crystal	theory	remark	static dielectric constant
a-In$_{19.2}$Hf$_{9.2}$Zn$_{5.4}$Sn$_{4.6}$O$_{61.7}$	r2SCAN	a learned potential made the glass	17.608